Computed values

crystal	symmetry	case	theory	remark	result
ZrO2	-	Cu migration by the interstitial mechanism, monoclinic, charge +1	RPA+ on HSE06's orbitals	this method missed its lab check	barrier height for (1 0 0) in-plane migration 1.86 eV
(1 0 0)-oriented BNaO₃Sr surface	P2₁/c	O-terminated, with O and NaSrB beneath, from the bulk band edges	HSE	-	CBM depth below vacuum 0.75 eV
aragonite-type CO₃Pb	-	Bi-on-Pb substitution (Bi_Pb)	HSE	further charges may be stable	E(+1/-1) - E_VBM 3.74 eV; E_CBM - E(+1/-1) 0.89 eV
Li₈N₂Se	I4₁md	Ce-on-Li substitution (Ce_Li), 4a site (0, 0, 0.42), most favorable growth conditions for the defect	r2SCAN with HSE06 band edges	-	E_form at the VBM (q = +3) -1.89 eV; E_form at the VBM (q = +2) -0.46 eV; E_form at the VBM (q = +1) 2.23 eV; E_form at the VBM (q = 0) 5.09 eV; E_form at the VBM (q = -1) 8.50 eV; E_form at the VBM (q = -2) 11.19 eV
BiInS₃	P2₁/m	Sn-on-Bi substitution (Sn_Bi)	r2SCAN+rVV10 with HSE06 band edges	further charges may be stable	zero-phonon transition energy for hole capture by the q = -1 defect 1.05 eV; relaxation energy E_rel (hole capture, initial charge -1) 0.34 eV; mean energy of the phonons coupled to hole capture by a centre of charge -1 27 meV; lower-bound Huang-Rhys factor for capture of a hole by the defect with charge -1 12.6; classical NMP hole-capture barrier (initial charge state -1) 0.37 eV; emission peak energy for radiative hole capture in charge state -1 0.71 eV
CoF2	P42/mnm	(101) surface, ending in F over Co, from the bulk band edges	r2SCAN+U	-	CBM depth below vacuum 3.37 eV
(1 1 0)-oriented Dy₂Ge₂Mg surface	P4/mbm	terminated by 2 Mg, with Dy beneath	r²SCAN	-	work function Φ 3.72 eV
(0 0 1)-oriented AuCaLaPd surface	Amm2	Ca-terminated, with Au beneath	r²SCAN	-	work function Φ 2.59 eV